When Mg2Zn2Se3Te [Pm] is calculated with PBEsol, the average volume per atom is 25.7 Å³/atom.
When Ca<sub>2</sub>H<sub>2</sub>ClBr [P4mm, No. 99] is calculated with PBE+D3(BJ), the lowest q = 0 optical phonon frequency ν<sub>opt</sub> (minus sign if imaginary) is 108.9 cm-1 and the average ε<sub>∞</sub> is 3.986.
We ran PBE+D2 on Mo<sub>2</sub>Se<sub>3</sub>Te [P3m1, No. 156] ((0001) biaxial strain, ε = +2.4%) and found that its harmonic mean of the directional hole effective masses is 0.878 m_e.
When TaNb<sub>7</sub>N<sub>8</sub> [P2/m, No. 10] is calculated with PBE, the calculated bandgap energy is 0.00 eV.